Simulation summary

amorphous SiOₓ with x = 1.75 (modelled as Si40O70), reaction Si-Si + NH3 → Si-NH2 + H-Si of one molecule with one Si-Si bond, at one 2.32 Å bond picked as typical, with the attacked Si bonded to 3 O and 1 Si, and the leaving Si to 2 O and 2 Si at angles of 106°, 106° and 117° to the bond by r2SCAN+rVV10 (remark: this method missed its lab check on reaction energies; the glass is a bond-switching model; other bonds change too) -> ΔG of reaction at 25 °C, 1 bar per gas 0.66 eV, ΔG of reaction at 400 °C, 1 bar per gas 1.32 eV, ΔG of reaction at 900 °C, 1 bar per gas 2.16 eV
La2Hf2O7 in the amorphous state, reaction La-O + H2O → La-OH + H-O of one molecule with one La-O bond, one La–O bond (2.42 Å, chosen for a low saddle-point energy), La under attack 6-fold coordinated by O, leaving O shared by 1 Hf and 2 La at 104° and 131° to the bond by r2SCAN+rVV10 (remark: this method missed its lab check on reaction energies; a learned potential made the glass; other bonds change too; the search is unsure in glasses with a metal; the attacked bond doesn't fully break; the energy may include a settling of the glass) -> ΔG of reaction at 25 °C, 1 bar per gas -0.77 eV, ΔG of reaction at 400 °C, 1 bar per gas -0.13 eV, ΔG of reaction at 900 °C, 1 bar per gas 0.67 eV
a-Si:H with 10 at.% H (H12Si108 model), reaction Si-Si + CH3OH → Si-OCH3 + H-Si of one molecule with one Si-Si bond, at one 2.43 Å bond picked for a low product, with the attacked Si bonded to 4 Si, and the leaving Si to 4 Si at angles of 62°, 91° and 119° to the bond by r2SCAN+rVV10 (remark: this method missed its lab check on reaction energies; a learned potential made the glass; some cells of the glass have a lower form) -> ΔG of reaction at 25 °C, 1 bar per gas -0.75 eV, ΔG of reaction at 400 °C, 1 bar per gas 0.00 eV, ΔG of reaction at 900 °C, 1 bar per gas 0.96 eV
GeO2 in the amorphous state, reaction Ge-O + CH3OH → Ge-OCH3 + H-O of one molecule with one Ge-O bond, for one 1.77 Å Ge–O bond chosen for its low-energy transition state, attacked Ge coordinated by 4 O, leaving O by 2 Ge, Ge–O–Ge angle 124° by r2SCAN+rVV10 (remark: this method missed its lab check on reaction energies; a learned potential made the glass) -> ΔG of reaction at 25 °C, 1 bar per gas -0.10 eV, ΔG of reaction at 400 °C, 1 bar per gas 0.53 eV, ΔG of reaction at 900 °C, 1 bar per gas 1.32 eV
borophosphosilicate glass (Si28B6P4O75, B:P:Si = 3:2:14), reaction P-O + CH3OH → P-OCH3 + H-O of one molecule with one P-O bond, single representative site, bond length 1.57 Å, bond angle 123° at the leaving O, nearest neighbors 4 O for the attacked P and 1 P and 1 Si for the leaving O by r2SCAN+rVV10 (remark: this method missed its lab check on reaction energies; the glass is a bond-switching model) -> ΔG of reaction at 25 °C, 1 bar per gas 0.56 eV, ΔG of reaction at 400 °C, 1 bar per gas 1.26 eV, ΔG of reaction at 900 °C, 1 bar per gas 2.14 eV
Nb2O5 in the amorphous state, reaction Nb-O + HF → Nb-F + H-O of one molecule with one Nb-O bond, single 3.99 Å bond picked for low TS energy, attacked Nb 6-fold coordinated by O, leaving O 2-fold coordinated by Nb with its other bonds at 55° and 167° to this one by r2SCAN+rVV10 (remark: this method missed its lab check on reaction energies; a learned potential made the glass; other bonds change too; the search is unsure in glasses with a metal; the molecule falls apart with no barrier; the attacked bond doesn't fully break; counted from a lower form of the glass) -> ΔG of reaction at 25 °C, 1 bar per gas -1.02 eV, ΔG of reaction at 400 °C, 1 bar per gas -0.47 eV, ΔG of reaction at 900 °C, 1 bar per gas 0.23 eV
Hf2Si2O5N2 in the amorphous state, reaction Hf-N + HCl → Hf-Cl + H-N of one molecule with one Hf-N bond, at one 2.17 Å bond picked as typical, with the attacked Hf bonded to 3 N and 5 O, and the leaving N to 1 Si and 3 Hf at angles of 90°, 109° and 125° to the bond by r2SCAN+rVV10 (remark: this method missed its lab check on reaction energies; a learned potential made the glass; other bonds change too; the search is unsure in glasses with a metal; the molecule falls apart with no barrier; the attacked bond doesn't fully break) -> ΔG of reaction at 25 °C, 1 bar per gas 2.11 eV, ΔG of reaction at 400 °C, 1 bar per gas 2.73 eV, ΔG of reaction at 900 °C, 1 bar per gas 3.55 eV
GeSe2 in the amorphous state, reaction Se-Se + CH3OH → Se-OCH3 + H-Se of one molecule with one Se-Se bond, at one typical 2.35 Å bond, attacked Se bonded to 1 Se and 1 Ge, leaving Se bonded to 1 Se and 1 Ge at 100° to the bond by r2SCAN+rVV10 (remark: this method missed its lab check on reaction energies; a learned potential made the glass) -> ΔG of reaction at 25 °C, 1 bar per gas 1.55 eV, ΔG of reaction at 400 °C, 1 bar per gas 2.20 eV, ΔG of reaction at 900 °C, 1 bar per gas 2.99 eV